DFT results

According to GGA-PBEsol, GaInAsSb (#25) (remark: without LO-TO splitting) has a top zone-centre optical mode of 221 cm⁻¹. At the PET-OMAD-S (machine-learned potential) level, Hf2MoSiC4 (#156) (remark: without LO-TO splitting) shows a top zone-centre optical mode of 736 cm⁻¹. According to r²SCAN, RbKO6 (C2/m) (remark: without LO-TO splitting) has a top zone-centre optical mode of 1360 cm⁻¹. At the PET-OMAD-S (machine-learned potential) level, CaIrAg (#74) (remark: without LO-TO splitting) shows a top zone-centre optical mode of 244 cm⁻¹. At the GGA-PBEsol level, Zn4S2SeTe (#6) ([100] axis strained uniaxially by -1.6%) (remark: without LO-TO splitting) shows a top zone-centre optical mode of 319 cm⁻¹. According to HSE, Au2MgZn (#123) (with the lattice vectors of Au2AgZn) (remark: without LO-TO splitting) has a top zone-centre optical mode of 229 cm⁻¹. At the GGA-PBEsol level, BaCdGa (#194) (remark: without LO-TO splitting) shows a top zone-centre optical mode of 145 cm⁻¹. At the GGA-PBEsol level, Ga5Al2P3Sb4 (#160) (biaxially strained by +3% in the (0001) plane) (remark: doubtful: differences from other cells or methods may come from unequal k-meshes, smearings or other settings; without LO-TO splitting) shows a top zone-centre optical mode of 420 cm⁻¹. At the HSE level, In3GaP2As2 (#38) (applied [100]–[010] shear of +3.38%) (remark: doubtful: the differences between the cells may be largely numerical noise or rounding; without LO-TO splitting) shows a top zone-centre optical mode of 332 cm⁻¹. At the HSE12s level, sodalite-type C4A3 (remark: without LO-TO splitting) shows a top zone-centre optical mode of 889 cm⁻¹. According to r²SCAN, BeCdO2 (#122) (at a pressure of 12 GPa) (remark: without LO-TO splitting) has a top zone-centre optical mode of 794 cm⁻¹. At the SevenNet-l3i5 (machine-learned potential) level, TaCr2N (#65) (remark: doubtful: it relaxed to a cell whose proportions differ from the given one's by over 8%; without LO-TO splitting) shows a top zone-centre optical mode of 502 cm⁻¹. At the MEAM (force field) level, Pt2Mo-type VNi2 ([001] axis strained uniaxially by +2%) (remark: doubtful: it relaxed to a cell whose proportions differ from the given one's by over 8%; without LO-TO splitting) shows a top zone-centre optical mode of 380 cm⁻¹. At the GGA-PBEsol level, Li2ThBr2I4 (C2/m) (remark: without LO-TO splitting) shows a top zone-centre optical mode of 275 cm⁻¹. According to HSE, ZrPd5 (Cmmm) (remark: without LO-TO splitting) has a top zone-centre optical mode of 201 cm⁻¹. At the MACE-MPA-0 (machine-learned potential) level, Si5C (#156) (at a pressure of 4 GPa) (remark: without LO-TO splitting) shows a top zone-centre optical mode of 665 cm⁻¹. At the PET-OMAD-S+D3(BJ) (machine-learned potential) level, SiSSe (#46) (remark: doubtful: it relaxed to a cell whose proportions differ from the given one's by over 8%; without LO-TO splitting) shows a top zone-centre optical mode of 574 cm⁻¹. According to GGA-PBEsol, CsLiZn2P2 (#164) (remark: without LO-TO splitting) has a top zone-centre optical mode of 334 cm⁻¹. At the PBE0 level, LiHg2BSe4 (#82) (+3% biaxial (001) strain at constant perpendicular cell length) (remark: without LO-TO splitting) shows a top zone-centre optical mode of 548 cm⁻¹. At the HSE06+D3(BJ) level, NbWSSe3 (#156) (remark: without LO-TO splitting) shows a top zone-centre optical mode of 427 cm⁻¹. At the rev-vdW-DF2 level, AgAu2TeSe3I (Cm) (remark: doubtful: it relaxed to a cell whose proportions differ from the given one's by over 8%; without LO-TO splitting) shows a top zone-centre optical mode of 203 cm⁻¹. At the PET-MAD-S 1.6+D3(BJ) (machine-learned potential) level, AuCu2PSe4 (I-42m) (remark: without LO-TO splitting) shows a top zone-centre optical mode of 357 cm⁻¹. According to PET-OMAD-S (machine-learned potential), Sr4SnAs (#63) (remark: without LO-TO splitting) has a top zone-centre optical mode of 159 cm⁻¹. According to r²SCAN, TaNb4Mo (#65) ([100] axis strained uniaxially by +2%) (remark: without LO-TO splitting) has a top zone-centre optical mode of 228 cm⁻¹. At the r²SCAN level, Zr2RuSi2 (Immm) (+1% uniaxial strain along [001], other dimensions held) (remark: without LO-TO splitting) shows a top zone-centre optical mode of 429 cm⁻¹. According to r²SCAN, Sn3PtS7Te (#160) (remark: without LO-TO splitting) has a top zone-centre optical mode of 331 cm⁻¹. At the r²SCAN level, AuVS2 (#166) (remark: without LO-TO splitting) shows a top zone-centre optical mode of 480 cm⁻¹. According to MACE-MPA-0+D3(BJ) (machine-learned potential), BaLa2TiO6 (#12) (remark: without LO-TO splitting) has a top zone-centre optical mode of 644 cm⁻¹. At the r²SCAN level, AlCoF6 (#148) (remark: doubtful: the run may have ended in a false, metastable or unconverged electronic or spin state; without LO-TO splitting) shows a top zone-centre optical mode of 661 cm⁻¹. According to rVV10, CoI3 (#148) (at a pressure of 3 GPa) (remark: without LO-TO splitting) has a top zone-centre optical mode of 232 cm⁻¹. According to r²SCAN, LaScGa2 (#123) (+1% strain along [001], no Poisson relaxation) (remark: without LO-TO splitting) has a top zone-centre optical mode of 199 cm⁻¹. According to rVV10, AsSeCl (C2/m) (at 1 GPa) (remark: without LO-TO splitting) has a top zone-centre optical mode of 259 cm⁻¹.